r2SCAN predicts that orthorhombic VNi4Ir intermetallic (Cmcm) has a total DOS at the Fermi energy calculated with SOC of 0.73 per eV per atom and a cohesive energy including spin-orbit coupling of 5.03 eV per atom.
r²SCAN+rVV10 predicts that In9SnTe6 (I4/m) has a total DOS at the Fermi energy calculated with SOC of 0.29 per eV per atom.
r2SCAN predicts that BaIrGe2 (Cmcm) has a total DOS at the Fermi energy calculated with SOC of 0.41 per eV per atom.
r²SCAN+rVV10 predicts that orthorhombic scandium indium telluride (Sc2InTe4) (Cmcm) has a total DOS at the Fermi energy calculated with SOC of 0.20 per eV per atom.
r²SCAN+rVV10 gives monoclinic scandium titanium telluride (ScTi2Te4) (C2/m) a total DOS at the Fermi energy calculated with SOC of 0.41 per eV per atom.
r2SCAN predicts that tetragonal Pd3AuZn4 intermetallic (P4/mmm) has a total DOS at the Fermi energy calculated with SOC of 0.27 per eV per atom.
r2SCAN gives tetragonal CaMgPt2Ga intermetallic (I-4m2) a total DOS at the Fermi energy calculated with SOC of 0.35 per eV per atom.
r2SCAN gives YAm3N4 (Cmmm) a total DOS at the Fermi energy calculated with SOC of 0.90 per eV per atom.
r2SCAN gives tetragonal yttrium iridium phosphide (YIrP) (I41md) a total DOS at the Fermi energy calculated with SOC of 0.48 per eV per atom and a cohesive energy including spin-orbit coupling of 5.96 eV per atom.
r²SCAN+rVV10 predicts that delafossite TlYbSe2 has a total DOS at the Fermi energy calculated with SOC of 0.83 per eV per atom.
r2SCAN predicts that orthorhombic scandium hafnium palladium germanide (Sc2HfPd3Ge3) (Amm2) has a total DOS at the Fermi energy calculated with SOC of 0.58 per eV per atom.
r2SCAN predicts that orthorhombic hafnium niobium boride (HfNb8B12) (Immm) has a total DOS at the Fermi energy calculated with SOC of 0.24 per eV per atom and a cohesive energy including spin-orbit coupling of 7.11 eV per atom.